Calculated properties

The (0001) face of IrZn2Ge [P63/mmc] (12.3 Å thick layer) was studied in HSE06 hybrid DFT, where its work function Φ equals 3.82 eV.